polar Pca2₁ Hf₀.₅Zr₀.₅O₂ containing Sc on 6.25% of cation sites together with compensating O-site vacancies on 1.56% of O sites, (001) film at -3% biaxial strain, one quasi-random Hf15Zr15Sc2O63 cell, uniform polarization reversal through the tetragonal structure / HSE06 on r²SCAN+rVV10 geometries / computed band gap (at the transition state) 5.5 eV
SrZrO₃ in its perovskite form, (001) film at +1% biaxial strain, space group Pnma / HSE06 on r²SCAN+rVV10 geometries (remark: not checked against measurements) / computed band gap 5.3 eV
Hf-doped rutile TiO₂ (1 Hf replacing Ti in 8 formula units), (001) film at +2% biaxial strain, space group C2 / r²SCAN+rVV10 (remark: not checked against measurements) / computed band gap 2.4 eV
polar Pca2₁ ZrO₂ containing Al on 6.25% of cation sites together with compensating O-site vacancies on 1.56% of O sites, (111) film at +1% biaxial strain, one quasi-random Zr30Al2O63 cell / DFT (LDA) (remark: not checked against measurements) / computed band gap (counting any defect levels) 3.5 eV
Sr-site-substituted SrTiO₃ in the perovskite structure (3 Ba per 4 f.u.), lowest arrangement found, (001) film clamped to the lattice of LaNiO3, space group P4mm / DD-PBE0 on r²SCAN+rVV10 geometries (remark: not checked against measurements; for one orientation of the dopants) / computed band gap 3.6 eV
tetragonal (P42/nmc) phase of Hf₀.₅Zr₀.₅O₂ doped with B on 6.25% of cation sites, with 1.56% of the O sites vacant for charge compensation, stress-free, one quasi-random Hf15Zr15B2O63 cell / DFT (r2SCAN) (remark: not checked against measurements; the tetragonal cell is distorted, and is tetragonal only on average) / computed band gap (counting any defect levels) 4.4 eV
Pca2₁ HfO₂ with 6.25% Ce on the cation sites, (001) film at -2% biaxial strain, one quasi-random Hf30Ce2O64 cell, uniform polarization reversal through the tetragonal structure / HSE06 on r²SCAN+rVV10 geometries / computed band gap (at the transition state) 4.3 eV
polar Pca2₁ ZrO₂ containing Ca on 3.12% of cation sites together with compensating O-site vacancies on 1.56% of O sites, stress-free, one quasi-random Zr31CaO63 cell, uniform polarization reversal with oxygen crossing the cation planes, through Pbcm / HSE06 on r²SCAN+rVV10 geometries / computed band gap (at the transition state) 4.8 eV
lanthanum-doped wurtzite AlN (8.33% of cation sites), (0001) film at +3% biaxial strain, one quasi-random Al44La4N48 cell, uniform polarization reversal through the layered hexagonal structure / HSE06 on r²SCAN+rVV10 geometries / computed band gap (at the transition state) 3.5 eV
polar Pca2₁ Hf₀.₅Zr₀.₅O₂ containing Gd on 6.25% of cation sites together with compensating O-site vacancies on 1.56% of O sites, (001) film at 0% biaxial strain, one quasi-random Hf15Zr15Gd2O63 cell, lowest unconstrained path found for polarization reversal in 32 formula units / HSE06 on r²SCAN+rVV10 geometries (remark: 4f levels left out) / computed band gap (at the transition state) 5.2 eV
Ca/V co-doped rocksalt AlN with 4.17% Ca and 2.08% V on the cation sites, stress-free, one quasi-random Al45Ca2VN48 cell / HSE06 on r²SCAN+rVV10 geometries (remark: this method missed its lab check) / computed band gap (counting any defect levels) 1.6 eV
antipolar Pbca phase of Hf₀.₅Zr₀.₅O₂ with La and Ta substituted on 12.5% and 12.5% of the cation sites, respectively, stress-free, one quasi-random Hf12Zr12La4Ta4O64 cell / DFT-PBEsol (remark: not checked against measurements) / computed band gap (counting any defect levels) 3.2 eV